Simulation summary

compound  symmetry  system  theory  E_surf [J/m²]
Ni2Ga2Ge  P-3m1  (02-21) surface, no spin  DFT-PBEsol  1.21